At the PBEsol0 level, MgZn3Se4 [P-4m2, no. 115] shows a calculated minimum direct energy gap of 3.139 eV.
At the HISS level, Sc4Pd3PtZn2 [Cm, no. 8] shows a density of states within about 0.4 eV of the Fermi energy of 0.449 states/eV per atom and a Sc2Pd2Zn–Sc2Pt2Zn mixing energy (Immm endmembers as reference) of -6.155 meV per atom.
At the DFT (PBEsol) level, Pt2AuMg3 [P4/mmm] (at 3 GPa) shows a wavenumber of the lowest-lying optical phonon at the Brillouin zone centre (negative if imaginary) of 66.18 cm-1.
At the r2SCAN meta-GGA level, Mn6SiGe2 [P-62m, no. 189] shows an elastic tensor component C13 of 109.4 GPa, an elastic tensor component C33 of 143.6 GPa, an elastic tensor component C44 of 96.91 GPa, a largest local spin magnetic moment μ_spin of 3.458 μ_B, a ν (Hill average) of 0.278 and a polycrystalline longitudinal sound velocity of 5.682 km/s.